DFT results

We ran SCAN on a Cl_F center (6-fold site) in Cs₂NaAuF₆ (#139) (1 of 18 replaced) and found that its theoretical widest gap near the Fermi level is 2.867 eV and its theoretical gap between filled and empty levels is 1.609 eV.
We ran LDA on a (100)-oriented Nb₂Au surface (#129) (8.4 Å thin film) and found that its theoretical band gap is 0.0 eV.
When a Zr_Hf center in HfTiNi₂Ge₄ (#99) (1 of 4 replaced) is calculated with PBEsol, the density of states within about 0.4 eV of the Fermi level is 0.658 states/eV per atom.
When a sheet of Nb2Se is calculated with PBEsol, the work function is 4.0 eV.